DFT results

| crystal | symmetry | case | method | remark | result |
|---|---|---|---|---|---|
| Be1 Hg1 S4 Zn2 | R3m, rhombohedral | zinc-site copper (site 2 of 2), sublattice concentration 1/8 | r2SCAN | doubtful: the moment doesn't fit the electron count, so bands are partly filled on this k-mesh | total spin magnetic moment of the cell 0.778 μ_B; largest single-site spin moment (m_max) 0.216 μ_B |
| C1 Se5 Y6 | C2/m, monoclinic | (010) face, 17.8 Å thick | PBEsol | - | surface energy per unit area 0.89 J/m2 |
| Li2CrO2F | P-3m1 | Hg substituting for Li, 1 in 8 | HSE12 | not the ground state; doubtful | calculated widest gap in the density of states around EF 2.001 eV |
| Sc6BiSe3 | P21/m | - | rMS-RPBEl | doubtful: it includes the strain energy of another functional's geometry | heat of formation -1.05 eV per atom |
| ScNiAlO4 | Imma | neutral O vacancy (2-fold site), 28-atom cell | r2SCAN+rVV10 | not the ground state | total spin magnetic moment of the cell 8 μ_B; largest single-site spin moment (m_max) 1.667 μ_B |
| Au1 In2 Pd1 | Fm-3m, cubic | - | MACE-MPA-0 (machine-learned potential) | - | heat of formation -0.27 eV per atom |
| Ba1 Cu1 Ga2 Pd1 | P4/nmm, tetragonal | - | PBEsol | - | atomic volume 20.1 Å³/atom |
| D022 VPt3 | I4/mmm, tetragonal | vanadium-site antimony, sublattice concentration 1/8 | r2SCAN | doubtful | ΔE_sub 1.67 eV |